Calculated properties

## HgSnSe in P3m1
r2SCAN+rVV10 results
mean on-site interatomic force constant (IFC) for Hg: 33 N/m
mean on-site interatomic force constant (IFC) for Sn: 59 N/m
mean on-site interatomic force constant (IFC) for Se: 48 N/m

## cubic SnN2 in Pa-3
DFT-r2SCAN results
mean on-site interatomic force constant (IFC) for Sn: 310 N/m
mean on-site interatomic force constant (IFC) for N: 297 N/m